Computed values

Mn5Co6Si [#71]
functional: r²SCAN
G: 128 GPa
elastic modulus (E): 321 GPa
Poisson coefficient: 0.25
ρ_calc: 8.06 g/cm3
bulk modulus: 215 GPa
AU: 0.49

LaPdScS3 [#11]
functional: r²SCAN
La 5d PDOS at EF (states/eV/La atom): 0.10
La 4f PDOS at EF (states/eV/La atom): 0.023
Pd 4d PDOS at EF (states/eV/Pd atom): 0.18
Sc 3d PDOS at EF (states/eV/Sc atom): 0.10
S 3p PDOS at EF (states/eV/S atom): 0.047

YMnRuC2 [#119]
functional: r²SCAN
mean interband ε″ (800–2500 nm): 23

Ca6N3Se [#11]
functional: r²SCAN
selenium electric field gradient (Vzz): -10.3 ×10²¹ V/m²
quadrupole asymmetry parameter for selenium: 0.33